DFT results

| crystal | case | functional | remark | oxygen-17 quadrupolar coupling C_Q [MHz] |
|---|---|---|---|---|
| low-density amorphous InGaZnO4 (5.53 g/cm³) | O atom (bonded to 1 In and 2 Ga; 2.67 Å from the defect) at an O vacancy holding one H (charge -1; as H on metal; the missing O was bonded to 2 In, 1 Ga and 1 Zn; nearest metals Zn at 1.6 Å, In at 2.0 Å, In at 2.7 Å, Ga at 3.3 Å and Zn at 3.4 Å) | HSE06 on r2SCAN geometries | such values missed their lab check; a learned potential made the glass; metals trap two of the electrons, and in HSE06 such forms are almost never as stable as charge +1; includes a lasting rearrangement of the glass; the sign means little, as η is near 1 | 3.85 |